| Compound | Space group | System | Functional | Remark | Result |
|---|---|---|---|---|---|
| free-standing pentagonal PdSe2 ML with Se on one Pd site | - | - | r2SCAN+rVV10 | such values missed their lab check | (+/0) CTL above the VBM -0.29 eV; (+/0) CTL below the CBM 1.90 eV; vacuum-referenced (+1/0) charge transition level -5.90 eV; (0/−) CTL above the VBM 1.97 eV; (0/−) CTL below the CBM -0.36 eV; vacuum-referenced (0/-1) charge transition level -3.64 eV |
| Ir | Fm-3m | Pt on Ir's site at the coherent twin boundary on (111) | DFT-r2SCAN | - | platinum Bader net charge at the nearest site to the fault plane -0.19 e; shortest interatomic distance from Pt at the site adjacent to the fault plane (closest site) 2.737 Å; Bader charge on Pt in the bulk-like region far from the fault -0.17 e; nearest-neighbor distance of Pt far from the fault 2.74 Å; relaxation volume far from the fault 1.0 Å³ |
| the reaction CH3OH* → CH3* + OH* on Al-terminated γ-TiAl(110) | - | - | harmonic transition-state theory on optB88-vdW//rev-vdW-DF2 | the same calculation in rev-vdW-DF2 missed its lab check on barriers; the program warned about an electronic state | log10(kf/s⁻¹) at 200 °C 3.9; log10(kf/s⁻¹) at 300 °C 5.6; log10(kf/s⁻¹) at 400 °C 6.9; log10(k_rev/s⁻¹) at 300 °C, per site at unit coverages -6.4; log10 of the reactive uptake coefficient per gas-surface collision at T = 300 °C -4.3 |
| a-Ga2O3 | - | Ga atom (neighbours O at 1.86, 1.89, 1.93, 1.96 and 2.00 Å; nearest metal Ga at 2.86 Å; 3.91 Å from the defect) at interstitial H (charge +1; as a hydroxyl; nearest metals Ga at 2.2 Å, Ga at 2.3 Å, Ga at 2.6 Å, Ga at 2.9 Å and Ga at 2.9 Å) | DFT-r2SCAN | such values missed their lab check; a learned potential made the glass; includes a lasting rearrangement of the glass | ⁷¹Ga quadrupolar coupling constant C_Q -20.7 MHz; quadrupole asymmetry parameter η 0.76 |
| a-Al2O3 slab with 7.2 surface OH per nm² | - | reaction O-H* + MoO2Cl2 → O-MoO2Cl* + HCl at a full inhibitor layer of butyl(dimethylamino)dimethylsilane (bound by SiMe2(nBu)(NMe2) + H* → SiC6H15* + C2H7N; 2.7 per nm²), less one molecule per cell,, in-plane cell area 1.11 nm², pressure of the gas 10 Pa | transition-state theory on rev-vdW-DF2//r2SCAN+rVV10 | not checked against measurements; one patch of a glass that a learned potential made; the reference layer relaxed to a lower form; the slab has a lower form; with estimated vibrations | Arrhenius activation energy referenced to the adsorbed state at 400 °C 0.85 eV; log10 of the rate constant from the adsorbed state in s⁻¹ at 400 °C 6.9; log10 of the reverse rate constant in s⁻¹ at 400 °C 9.0; log10 γ (γ = reaction probability per collision) at 400 °C -6.0 |
| CuAu-ordered GaAlAs2 | P-4m2 | Ru on Al's site, an ordered alloy | DFT-HSE06 | - | most positive stable charge 1 e |
| rhombohedral BaTiO3 | - | arsenic substituting for oxygen | DFT-HSE06 | a charge may not be stable; not checked against measurements | photoluminescence linewidth at 300 K for recombination of a valence-band hole with the defect in charge state -1 0.55 eV |
| surface reaction CHCOH_ads → CCOH_ads + H_ads on single-crystal Rh(211) | - | - | harmonic transition-state theory on RPBE//rev-vdW-DF2 | - | log10(kf/s⁻¹) at 200 °C 11.4; log10(kf/s⁻¹) at 300 °C 11.8; log10(kf/s⁻¹) at 400 °C 12.0; log10(k_rev/s⁻¹) at 300 °C, per site at unit coverages 7.9; log10 of the reactive uptake coefficient per gas-surface collision at T = 300 °C 0.0 |